Computed values

crystal & space group & system & method & result \\
\hline
Y$_{4}$BiTe$_{3}$(1 0 0) surface & I4/mmm & 15.3 Å thin film & r2SCAN & calculated band-gap energy 0.0 eV \\
YScSe$_{2}$ & P4/mmm & neutral scandium on the selenium site (next to 4 Sc and 2 Y), periodic cell with 32 atoms & PBEsol & average DOS within approximately ±0.4 eV of the Fermi level 0.629 states/eV per atom \\
SrCuTaS$_{4}$(1 0 0) surface & P2$_{1}$/m & 11.1 Å thin film & r2SCAN & surface energy 1.2 J/m^2 \\
NaGaBr4 & Pnma & Se substituting for Br (site 1 of 3), 1 in 16 & B3LYP & calculated largest gap near E$_{F}$ 2.173 eV; calculated E$_{gap}$ (HOMO-LUMO) 1.969 eV; net μ$_{spin}$ per cell 1 μ_B; maximum local spin moment 0.548 μ_B \\